BiCdO2Cl [P21/m] by r2SCAN+rVV10 => energy separation ΔE to the next valence band 0.21 eV
CaNb(PO$_{4}$)$_{2}$ [No. 12] by DFT-r2SCAN => n-type DOS effective mass 5.1 m₀, effective density of states in the conduction band at 300 K 2.9e+20 cm⁻³, ΔE to next CB (same spin) 0.17 eV, hole effective mass 15 m₀, hole density-of-states effective mass 13 m₀, N$_{v}$ at 300 K 1.2e+21 cm⁻³
Li2SmTmSe4 [P2/m] by DFT-r2SCAN => first-neighbor distance r(Li–Se) 2.81 Å, first-neighbor distance r(Tm–Se) 2.83 Å, first-neighbor distance r(Sm–Se) 2.89 Å
Sr$_{2}$AuZn$_{4}$Al$_{3}$ [No. 115] by DFT-r2SCAN => width of the hyperbolic frequency range 0.00 eV, ⟨ε$_{2}$^inter⟩ (800–2500 nm) 33
NaCdPS$_{4}$ [No. 82] by r2SCAN+rVV10 => distance to the convex hull 44 meV atom⁻¹, atomization energy per atom 3.31 eV atom⁻¹, density 2.69 g/cc
Sc$_{2}$CoNi [No. 123] by DFT-r2SCAN (remark: metallic, and in good metals electrons carry most of the heat) => K/μ 1.73, longitudinal sound velocity v$_{L}$ 5.86 km/s, shear sound velocity 3.35 km/s, average sound speed v$_{avg}$ 3.73 km/s, Debye temperature T$_{D}$ 443 K, κ$_{L}$,min 1.1 W/(m·K)
CrTa$_{2}$Te$_{2}$Se$_{4}$ [No. 7] by r2SCAN+rVV10 => magnetization 0.001 T, spin polarization at the Fermi level 0.0 %
MgNb$_{4}$VO$_{12}$ [No. 1] by r2SCAN+U => formation energy -2.92 eV atom⁻¹